First-principles data

Compound  Symmetry  System  Functional  Result
lead zirconium titanium oxide Pb2ZrTiO6  Cm  neutral V_O (next to 1 Pb, 1 Ti and 1 Zr), supercell size: 40 atoms, reference: pure elements  r2SCAN meta-GGA  defect formation energy 5.35 eV
BeCd3Se4  P-43m  -  PET-MAD-S 1.6 (machine-learned potential)  energy of formation -0.78 eV per atom